First-principles data

Calculations on a surface O atom (bonded to Ga, Zn and In, and to Hf of the adsorbate; 1.7 Å below the adsorbate-free surface's top heavy atom) beside intact adsorbed HfCl4 on pristine surface of amorphous InGaZnO4 (0.86 nm⁻² coverage) with r2SCAN+rVV10 (remark: one small patch, and a learned potential made the glass) yield a bond length O-Ga of 1.92 Å, a bond length O-Zn of 2.00 Å, a bond length O-In of 2.40 Å and a bond length O-Hf (to the adsorbate) of 2.23 Å.

With r2SCAN+rVV10, we obtain for an O atom (in C2H8GaHfO3; bonded to Ga and Hf; accepting an H bond from O) of the adsorbed product of the step Hf-O-H* + GaMe3 → Hf-O-GaMe2* + CH4 (earlier: HfCl4 binds at O-H and loses Cl as HCl, then H2O replaces the grafted group's Cl with OH, releasing HCl (three times)) on α-cristobalite SiO2(101) slab with single (Q3) silanols at a coverage of 4.9 nm⁻² (0.61 nm⁻² coverage) (remark: the product may have lower forms) a bond length O-Ga of 1.91 Å, a bond length O-Hf of 1.95 Å, a hydrogen-bond length from H to its acceptor (accepted from O) of 1.66 Å and a height above the adsorbate-free surface's top heavy atom of 1.3 Å.